Relaxed structures from a DFT study of the reaction O-SbI2* + H2O → O-SbI(OH)* + HI (co-reactant's ligand exchange; following O-H* + SbI3 → O-SbI2* + HI; the grafted Sb is bonded to one O of the surface) on α-cristobalite SiO2(101) with 4.9 single silanols per nm²

They can include metastable forms and reference structures, such as a clean host or a free molecule. Learned potentials proposed many of the starting structures, and made any amorphous part.

A slab (H16IO65SbSi32), relaxed in r2SCAN+rVV10 with the first 40 atoms held:
115
Lattice="12.8567 0 0 -2.0524 12.6918 0 0 0 25" pbc="T T F"
H 7.08 2.814 6
H 3.353 5.987 6
H -0.375 9.16 6
H 8.755 12.333 6
H 1.73 0.184 6.474
H 10.859 3.357 6.474
H 7.132 6.53 6.474
H 3.405 9.703 6.474
O 5.86 1.102 7.332
O 2.133 4.275 7.332
O 11.262 7.448 7.332
O 7.535 10.621 7.332
Si 6.589 2.542 7.355
Si 2.862 5.715 7.355
Si -0.866 8.888 7.355
Si 8.264 12.061 7.355
Si 2.254 0.294 7.843
O 9.266 0.518 7.774
Si 11.383 3.467 7.843
O 5.539 3.691 7.774
Si 7.656 6.64 7.843
O 1.812 6.864 7.774
Si 3.929 9.813 7.843
O 10.942 10.037 7.774
O 0 2.816 7.898
O 9.129 5.989 7.898
O 5.402 9.162 7.898
O 1.675 12.335 7.898
Si 5.232 0.017 8.345
O 2.383 1.84 8.29
Si 1.505 3.19 8.345
O 11.512 5.013 8.29
Si 10.634 6.363 8.345
O 7.785 8.186 8.29
Si 6.907 9.536 8.345
O 4.058 11.358 8.29
O 7.806 2.577 8.414
O 4.078 5.75 8.414
O 0.351 8.923 8.414
O 9.48 12.096 8.414
Si 10.775 11.237 8.849
Si 9.108 1.72 8.851
O 10.408 2.677 8.865
Si 5.378 4.892 8.854
O 6.68 5.848 8.863
Si 1.65 8.065 8.854
O 2.953 9.02 8.864
O -0.774 12.187 8.866
O 5.24 0.649 9.834
O 1.528 3.826 9.824
O 10.667 7.007 9.822
O 6.935 10.174 9.826
O 10.524 10.658 10.334
O 8.933 1.147 10.352
O 5.196 4.322 10.354
O 1.465 7.497 10.357
O 9.234 5.312 11.218
O 5.494 8.492 11.234
O 1.767 11.666 11.248
Si 4.589 0.4 11.29
O 0.125 2.127 11.255
Si 0.882 3.559 11.274
Si 10.004 6.737 11.261
Si 6.279 9.907 11.269
O -0.157 4.752 11.612
O 8.968 7.926 11.605
O 5.257 11.105 11.625
O 3.585 1.602 11.672
Si 9.432 1.347 11.881
Si 5.683 4.519 11.888
Si 1.939 7.685 11.895
Si 11.056 10.823 11.852
O -0.33 10.172 11.967
O 10.9 0.734 12.123
O 7.161 3.914 12.118
O 3.418 7.089 12.131
O 9.537 2.909 12.276
O 5.798 6.084 12.276
O 2.041 9.244 12.312
Si 1.178 10.612 12.335
O -1.651 12.377 12.262
O 5.776 0.409 12.399
Si 12.455 1.081 12.386
O 2.048 3.608 12.388
Si 8.706 4.288 12.365
O 11.162 6.756 12.389
Si 4.965 7.461 12.375
O 7.439 9.926 12.396
Si -0.378 5.885 12.749
Si 5.054 12.257 12.739
O 8.376 0.558 12.823
Si 3.359 2.751 12.804
O 4.649 3.732 12.843
O 0.898 6.876 12.835
Si 8.754 9.05 12.752
O 10.035 10.033 12.831
O 8.925 4.993 13.821
O 5.185 8.16 13.835
O 1.263 11.327 13.772
O -0.181 1.747 13.854
H 0.701 1.648 14.24
O 2.994 2.134 14.245
H 9.826 4.94 14.171
O -0.734 5.181 14.174
H 6.084 8.094 14.185
O 8.403 8.328 14.169
O 4.771 11.575 14.204
H 8.749 7.439 14.307
H 5.157 10.703 14.348
H -0.316 4.335 14.37
H 3.618 1.548 14.724
H 5.563 0.411 15.301
O 4.635 0.399 15.574
Sb 1.97 11.216 15.577
I -0.407 11.9 16.721

A slab (H16IO65SbSi32), relaxed in r2SCAN+rVV10 with the first 40 atoms held:
115
Lattice="12.8567 0 0 -2.0524 12.6918 0 0 0 25" pbc="T T F"
H 7.08 2.814 6
H 3.353 5.987 6
H -0.375 9.16 6
H 8.755 12.333 6
H 1.73 0.184 6.474
H 10.859 3.357 6.474
H 7.132 6.53 6.474
H 3.405 9.703 6.474
O 5.86 1.102 7.332
O 2.133 4.275 7.332
O 11.262 7.448 7.332
O 7.535 10.621 7.332
Si 6.589 2.542 7.355
Si 2.862 5.715 7.355
Si -0.866 8.888 7.355
Si 8.264 12.061 7.355
Si 2.254 0.294 7.843
O 9.266 0.518 7.774
Si 11.383 3.467 7.843
O 5.539 3.691 7.774
Si 7.656 6.64 7.843
O 1.812 6.864 7.774
Si 3.929 9.813 7.843
O 10.942 10.037 7.774
O 0 2.816 7.898
O 9.129 5.989 7.898
O 5.402 9.162 7.898
O 1.675 12.335 7.898
Si 5.232 0.017 8.345
O 2.383 1.84 8.29
Si 1.505 3.19 8.345
O 11.512 5.013 8.29
Si 10.634 6.363 8.345
O 7.785 8.186 8.29
Si 6.907 9.536 8.345
O 4.058 11.358 8.29
O 7.806 2.577 8.414
O 4.078 5.75 8.414
O 0.351 8.923 8.414
O 9.48 12.096 8.414
Si 9.106 1.721 8.847
Si 10.774 11.237 8.848
O 10.41 2.674 8.864
Si 5.379 4.892 8.851
O 6.68 5.849 8.863
Si 1.649 8.065 8.854
O 2.953 9.018 8.865
O -0.775 12.189 8.868
O 5.252 0.657 9.826
O 1.546 3.803 9.838
O 10.689 7.016 9.816
O 6.905 10.165 9.835
O 8.916 1.146 10.342
O 5.207 4.304 10.346
O 10.526 10.656 10.333
O 1.448 7.497 10.355
O 9.297 5.286 11.191
Si 4.64 0.382 11.291
O 0.158 2.116 11.3
Si 0.928 3.54 11.3
Si 10.041 6.722 11.257
O 5.537 8.495 11.32
Si 6.312 9.915 11.317
O 1.836 11.637 11.25
O 8.992 7.889 11.619
O 3.595 1.559 11.669
O -0.104 4.729 11.65
O 5.309 11.107 11.729
Si 11.09 10.789 11.841
Si 9.453 1.334 11.856
Si 5.738 4.502 11.864
Si 1.968 7.661 11.881
O -0.285 10.159 11.908
O 10.916 0.672 12.029
O 3.439 7.028 12.048
O 7.219 3.893 12.064
O 9.613 2.895 12.251
Si 8.761 4.264 12.334
O 5.833 6.061 12.256
O 2.077 9.215 12.318
Si 1.219 10.583 12.314
O -1.635 12.339 12.287
O 5.825 0.434 12.382
Si 12.452 1.033 12.359
O 2.098 3.562 12.418
O 11.205 6.741 12.38
Si 4.967 7.42 12.395
O 7.522 9.926 12.39
O 8.418 0.592 12.838
Si 3.438 2.727 12.781
O 4.724 3.692 12.828
Si -0.34 5.88 12.765
O 0.939 6.864 12.847
Si 8.803 9.019 12.766
O 10.107 9.979 12.835
Si 5.091 12.285 12.818
O -0.177 1.719 13.829
O 8.954 4.975 13.791
O 1.251 11.307 13.755
O 5.028 8.008 13.9
H 9.85 4.94 14.153
O -0.703 5.193 14.198
O 8.486 8.31 14.192
O 3.285 2.091 14.281
H 8.69 7.371 14.268
H 5.88 8.284 14.253
O 4.855 11.656 14.286
H -0.275 4.356 14.401
H 2.398 1.786 14.511
H 12.663 1.12 14.584
H 4.314 12.218 14.873
H 4.377 0.864 15.176
Sb 1.731 11.17 15.625
O 4.814 0.129 15.656
I -0.686 12.25 16.472

A slab (H16IO65SbSi32), relaxed in r2SCAN+rVV10 with the first 40 atoms held:
115
Lattice="12.8567 0 0 -2.0524 12.6918 0 0 0 25" pbc="T T F"
H 7.08 2.814 6
H 3.353 5.987 6
H -0.375 9.16 6
H 8.755 12.333 6
H 1.73 0.184 6.474
H 10.859 3.357 6.474
H 7.132 6.53 6.474
H 3.405 9.703 6.474
O 5.86 1.102 7.332
O 2.133 4.275 7.332
O 11.262 7.448 7.332
O 7.535 10.621 7.332
Si 6.589 2.542 7.355
Si 2.862 5.715 7.355
Si -0.866 8.888 7.355
Si 8.264 12.061 7.355
Si 2.254 0.294 7.843
O 9.266 0.518 7.774
Si 11.383 3.467 7.843
O 5.539 3.691 7.774
Si 7.656 6.64 7.843
O 1.812 6.864 7.774
Si 3.929 9.813 7.843
O 10.942 10.037 7.774
O 0 2.816 7.898
O 9.129 5.989 7.898
O 5.402 9.162 7.898
O 1.675 12.335 7.898
Si 5.232 0.017 8.345
O 2.383 1.84 8.29
Si 1.505 3.19 8.345
O 11.512 5.013 8.29
Si 10.634 6.363 8.345
O 7.785 8.186 8.29
Si 6.907 9.536 8.345
O 4.058 11.358 8.29
O 7.806 2.577 8.414
O 4.078 5.75 8.414
O 0.351 8.923 8.414
O 9.48 12.096 8.414
Si 10.773 11.236 8.847
Si 9.107 1.718 8.855
O 10.408 2.675 8.864
Si 5.38 4.895 8.85
O 6.682 5.849 8.864
Si 1.65 8.066 8.857
O 2.954 9.02 8.863
O -0.776 12.188 8.867
O 5.252 0.645 9.835
O 1.518 3.8 9.839
O 10.672 7.012 9.819
O 6.935 10.187 9.819
O 10.509 10.64 10.321
O 8.929 1.147 10.356
O 5.204 4.33 10.353
O 1.469 7.51 10.364
O 9.273 5.298 11.218
O 5.493 8.508 11.218
Si 4.607 0.395 11.291
O 0.085 2.154 11.327
Si 0.873 3.566 11.295
Si 10.013 6.739 11.259
Si 6.277 9.925 11.262
O 1.752 11.682 11.26
O -0.137 4.779 11.632
O 8.958 7.911 11.601
O 5.256 11.121 11.62
O 3.607 1.616 11.651
Si 11.053 10.795 11.834
Si 9.419 1.332 11.89
Si 5.711 4.548 11.877
Si 1.947 7.716 11.902
O -0.331 10.152 11.928
O 10.886 0.701 12.122
O 7.182 3.935 12.108
O 3.424 7.107 12.13
O -1.657 12.352 12.239
O 9.547 2.894 12.286
O 5.81 6.11 12.267
O 2.049 9.275 12.312
Si 1.159 10.624 12.343
O 5.767 0.396 12.419
Si 12.44 1.045 12.404
O 2.056 3.604 12.403
Si 8.732 4.283 12.366
O 11.172 6.782 12.386
Si 4.97 7.486 12.368
O 7.446 9.93 12.38
Si 8.746 9.041 12.744
O 8.358 0.563 12.835
Si 3.4 2.778 12.757
O 4.673 3.759 12.832
Si -0.368 5.922 12.759
O 0.91 6.905 12.845
O 10.039 10.012 12.825
Si 5.048 12.238 12.778
O 8.945 4.994 13.82
O 5.185 8.193 13.822
O 1.161 11.31 13.789
O -0.117 1.645 13.887
O 3.199 2.105 14.236
H 9.845 4.952 14.172
O -0.737 5.224 14.185
H 6.086 8.162 14.173
O 8.387 8.326 14.162
O 4.808 11.529 14.218
H 8.727 7.436 14.305
H 4.911 10.572 14.261
H -0.282 4.41 14.42
H 0.373 1.055 14.491
H 2.297 2.115 14.578
Sb 1.536 12.297 15.409
O 1.705 0.271 15.571
H -0.83 12.384 16.174
I 1.011 10.17 17.103

A slab (H16IO65SbSi32), relaxed in r2SCAN+rVV10 with the first 40 atoms held:
115
Lattice="12.8567 0 0 -2.0524 12.6918 0 0 0 25" pbc="T T F"
H 7.08 2.814 6
H 3.353 5.987 6
H -0.375 9.16 6
H 8.755 12.333 6
H 1.73 0.184 6.474
H 10.859 3.357 6.474
H 7.132 6.53 6.474
H 3.405 9.703 6.474
O 5.86 1.102 7.332
O 2.133 4.275 7.332
O 11.262 7.448 7.332
O 7.535 10.621 7.332
Si 6.589 2.542 7.355
Si 2.862 5.715 7.355
Si -0.866 8.888 7.355
Si 8.264 12.061 7.355
Si 2.254 0.294 7.843
O 9.266 0.518 7.774
Si 11.383 3.467 7.843
O 5.539 3.691 7.774
Si 7.656 6.64 7.843
O 1.812 6.864 7.774
Si 3.929 9.813 7.843
O 10.942 10.037 7.774
O 0 2.816 7.898
O 9.129 5.989 7.898
O 5.402 9.162 7.898
O 1.675 12.335 7.898
Si 5.232 0.017 8.345
O 2.383 1.84 8.29
Si 1.505 3.19 8.345
O 11.512 5.013 8.29
Si 10.634 6.363 8.345
O 7.785 8.186 8.29
Si 6.907 9.536 8.345
O 4.058 11.358 8.29
O 7.806 2.577 8.414
O 4.078 5.75 8.414
O 0.351 8.923 8.414
O 9.48 12.096 8.414
Si 9.109 1.721 8.848
Si 10.775 11.237 8.848
O 10.407 2.678 8.864
Si 5.378 4.891 8.853
O 6.679 5.848 8.863
Si 1.65 8.065 8.854
O 2.953 9.021 8.864
O -0.774 12.187 8.866
O 5.244 0.652 9.833
O 1.529 3.83 9.823
O 10.664 7.008 9.823
O 6.924 10.17 9.83
O 8.942 1.137 10.345
O 5.198 4.303 10.346
O 10.526 10.655 10.332
O 1.468 7.494 10.355
O 9.225 5.33 11.226
O 1.781 11.664 11.247
Si 4.594 0.403 11.289
O 0.136 2.136 11.261
Si 0.891 3.568 11.277
Si 10.005 6.747 11.266
O 5.5 8.504 11.272
Si 6.283 9.918 11.285
O -0.148 4.759 11.619
O 8.98 7.944 11.616
O 3.584 1.599 11.671
O 5.271 11.122 11.652
Si 11.076 10.826 11.843
Si 9.457 1.353 11.865
Si 5.697 4.503 11.876
Si 1.954 7.681 11.89
O -0.314 10.165 11.949
O 10.92 0.728 12.112
O 7.173 3.891 12.101
O 3.428 7.072 12.12
O 9.57 2.918 12.239
O 5.816 6.071 12.243
O -1.622 12.381 12.242
O 2.062 9.241 12.302
Si 1.193 10.604 12.327
O 5.779 0.419 12.4
Si 12.474 1.077 12.382
O 2.061 3.617 12.387
Si 8.714 4.281 12.357
O 11.167 6.759 12.392
Si 4.974 7.439 12.384
O 7.455 9.948 12.402
Si 5.069 12.293 12.745
O 8.398 0.584 12.819
Si 3.367 2.752 12.802
O 4.665 3.722 12.84
Si -0.37 5.895 12.753
O 0.908 6.885 12.835
Si 8.77 9.074 12.758
O 10.057 10.049 12.834
O 8.925 4.951 13.828
O 1.265 11.314 13.767
O -0.168 1.722 13.858
O 5.178 8.078 13.867
H 0.716 1.63 14.241
O 3 2.136 14.244
H 9.823 4.895 14.181
O -0.724 5.205 14.184
H 6.08 8.043 14.21
O 8.415 8.375 14.186
O 4.78 11.671 14.237
H -0.256 4.397 14.42
H 8.839 7.536 14.39
H 5.397 11.005 14.555
H 3.62 1.545 14.721
H 5.551 0.373 15.257
O 4.634 0.383 15.569
Sb 1.948 11.208 15.582
I -0.434 11.922 16.7

A slab (H16IO65SbSi32), relaxed in r2SCAN+rVV10 with the first 40 atoms held:
115
Lattice="12.8567 0 0 -2.0524 12.6918 0 0 0 25" pbc="T T F"
H 7.08 2.814 6
H 3.353 5.987 6
H -0.375 9.16 6
H 8.755 12.333 6
H 1.73 0.184 6.474
H 10.859 3.357 6.474
H 7.132 6.53 6.474
H 3.405 9.703 6.474
O 5.86 1.102 7.332
O 2.133 4.275 7.332
O 11.262 7.448 7.332
O 7.535 10.621 7.332
Si 6.589 2.542 7.355
Si 2.862 5.715 7.355
Si -0.866 8.888 7.355
Si 8.264 12.061 7.355
Si 2.254 0.294 7.843
O 9.266 0.518 7.774
Si 11.383 3.467 7.843
O 5.539 3.691 7.774
Si 7.656 6.64 7.843
O 1.812 6.864 7.774
Si 3.929 9.813 7.843
O 10.942 10.037 7.774
O 0 2.816 7.898
O 9.129 5.989 7.898
O 5.402 9.162 7.898
O 1.675 12.335 7.898
Si 5.232 0.017 8.345
O 2.383 1.84 8.29
Si 1.505 3.19 8.345
O 11.512 5.013 8.29
Si 10.634 6.363 8.345
O 7.785 8.186 8.29
Si 6.907 9.536 8.345
O 4.058 11.358 8.29
O 7.806 2.577 8.414
O 4.078 5.75 8.414
O 0.351 8.923 8.414
O 9.48 12.096 8.414
Si 9.106 1.72 8.847
Si 10.774 11.237 8.847
O 10.41 2.674 8.864
Si 5.38 4.892 8.851
O 6.68 5.849 8.863
Si 1.649 8.065 8.854
O 2.953 9.019 8.865
O -0.775 12.189 8.868
O 5.253 0.658 9.825
O 1.546 3.802 9.839
O 10.688 7.016 9.816
O 6.906 10.165 9.835
O 8.916 1.145 10.341
O 5.209 4.303 10.345
O 10.525 10.654 10.332
O 1.449 7.497 10.355
O 9.3 5.286 11.193
O 1.842 11.635 11.248
Si 4.643 0.38 11.291
O 0.158 2.116 11.301
Si 0.93 3.539 11.301
Si 10.042 6.722 11.258
O 5.545 8.494 11.326
Si 6.317 9.916 11.318
O 8.993 7.888 11.623
O 3.596 1.555 11.671
O -0.101 4.729 11.654
O 5.312 11.106 11.729
Si 11.093 10.787 11.838
Si 9.456 1.332 11.854
Si 5.741 4.5 11.863
Si 1.972 7.66 11.88
O -0.281 10.158 11.901
O 10.919 0.667 12.023
O 3.443 7.029 12.044
O 7.222 3.89 12.063
O 9.617 2.892 12.247
Si 8.765 4.261 12.334
O 5.835 6.058 12.257
O 2.079 9.214 12.32
Si 1.221 10.582 12.311
O -1.632 12.338 12.285
O 5.827 0.432 12.383
Si 12.453 1.03 12.358
O 2.101 3.559 12.419
O 11.209 6.744 12.379
Si 4.97 7.418 12.396
O 7.529 9.932 12.388
O 8.421 0.591 12.837
Si 3.441 2.724 12.782
O 4.727 3.689 12.827
Si -0.337 5.882 12.766
O 0.944 6.863 12.847
Si 8.807 9.021 12.767
O 10.114 9.977 12.836
Si 5.094 12.284 12.818
O -0.18 1.711 13.83
O 8.958 4.967 13.793
O 1.249 11.308 13.751
O 5.029 8.002 13.903
H 9.854 4.931 14.155
O -0.705 5.201 14.201
O 8.485 8.317 14.194
O 3.289 2.089 14.283
H 8.695 7.381 14.277
H 5.879 8.283 14.256
O 4.859 11.654 14.286
H -0.257 4.379 14.423
H 2.403 1.783 14.513
H 12.672 1.107 14.581
H 4.313 12.209 14.873
H 4.382 0.854 15.181
Sb 1.723 11.162 15.622
O 4.814 0.115 15.66
I -0.689 12.25 16.469
